Simulation summary

1. NaV3S2O14 [R32]: PBE+U unit cell dimension a 7.022 Å, c lattice constant 18.81 Å
2. Al8Te2Se5S [Pm], +3% [100] uniaxial strain: PBE+D3(BJ) unit cell dimension a 6.749 Å, cell parameter along the b axis 3.773 Å, c lattice constant 16.46 Å, crystallographic density D_x 3.558 g/cm^3, mean nearest-neighbour distance 2.472 Å, minimum first-shell coordination distance d_min of Se 2.459 Å
3. Sn5Ge6Si3 [R3m], -1.5% biaxial strain in the (0001) plane: PBEsol unit cell dimension a 4.138 Å, c lattice constant 72.46 Å, crystallographic density D_x 5.162 g/cm^3, mean nearest-neighbour distance 2.498 Å, minimum first-shell coordination distance d_min of Sn 2.556 Å, longest Sn–X distance (X = first-shell neighbor) 2.821 Å
4. SnSb2P2I2 [R3m]: PBE unit cell dimension a 3.944 Å, c lattice constant 45.23 Å, crystallographic density D_x 5.544 g/cm^3, mean nearest-neighbour distance 2.889 Å